Calculated properties

At the r2SCAN+rVV10 level, a single Au adatom on bare β-Si3N4(0001) (remark: the surface is metastable, as it has a lower form) shows a d_min(adatom–N) at the lowest-energy adsorption site of 2.17 Å, a vertical distance above the outermost atom of the clean surface, at the minimum-energy site of 1.24 Å, a Bader charge in the ground-state adsorption site of -0.19 e and an abs(μ_spin) on the adatom (Hirshfeld, lowest site) of 0.55 μ_B.